DFT results

According to r2SCAN, AlGa₃N₃As (No. 6) (under biaxial strain of -2.4% in the (001) plane) has a lowest optical phonon at the zone centre (negative if imaginary) of 63.98 cm⁻¹.